Cd₆Te₅Se [Cm] ((010) biaxial strain, ε = +1.5%) was studied in bond-order (force field) (remark: without LO-TO splitting), where its highest Γ-point phonon frequency equals 198 cm-1.